LuCuO3 in Pnma | r2SCAN+U, Reuss's bound at 300 K | Reuss bulk modulus at 300 K by r2SCAN+U 136.6 GPa